DFT results

LAK on r2SCAN geometries run on non-crystalline InGaZnO4 formed by cooling at 270 kelvin per picosecond, Ga atom (bonded to 5 O at 1.85 to 2.03 Å) (the lower in coupling of 2 such), defect-free, quenched sample 3 (remark: such values missed their lab check; a learned potential made the glass) finished: quadrupole coupling C_Q of ⁷¹Ga = -18.4 MHz